* Hf2Fe7 (C2/m): DFT (PBEsol) mean Hf–neighbor distance (16 nearest neighbors) 2.865 angstrom